Computed values

## gaseous Ru(allyl)Cl(CO)3, name: (allyl)tricarbonylchlororuthenium
B2GP-PLYP-D3(BJ)//ωB97X-D3(BJ) results
remark: not checked against measurements
ionization energy without geometry relaxation: 9.26 eV
adiabatic ionisation potential (AIP): 8.68 eV
AEA (anion rearranges): 1.21 eV
E(neutral) − E(anion) at the rearranged anion geometry: 2.80 eV

## gaseous NiI, name: nickel monoiodide
CCSD(T)//ωB97X-D3(BJ) results
remark: not checked against measurements; includes a large, rough spin-orbit shift
ionization energy without geometry relaxation: 8.66 eV